Simulation summary

compound	space group	theory	remark	result
GaB$_{2}$As$_{2}$Sb	P3m1, no. 156	DFT (LDA)	-	elastic Debye temperature 454.5 K
ordered Sn$_{0.5}$Si$_{0.5}$O$_{2}$	F$\bar{4}$3m, no. 216	DFT (PBEsol)	doubtful: it includes the strain energy of another functional's geometry	formation energy -1.98 eV/atom
K2NiF4-type K$_{2}$MgF$_{4}$	-	PBE+D3(BJ)	-	formation energy -3.20 eV/atom
Hg2AsBr	R3m	PBE+D3(BJ)	-	formation energy -0.14 eV/atom
Mg$_{3}$NH$_{3}$	Pm$\bar{3}$m, no. 221	DFT (PBEsol)	-	elastic constant C44 74.52 GPa
Pb$_{2}$ZrNbO$_{6}$	P4/mmm, no. 123	DFT (PBEsol)	-	formation energy -2.27 eV/atom
Ag2CuClBr2	P3m1	PET-OMAD-S (machine-learned potential)	-	elastic constant C11 -173.6 GPa; elastic constant C12 292.4 GPa; elastic constant C13 49.63 GPa; elastic constant C33 75.97 GPa; elastic constant C44 8.39 GPa
CdSiCO	P3m1, no. 156	MACE-MPA-0 (machine-learned potential)	without LO-TO splitting	highest zone-center phonon 959 cm-1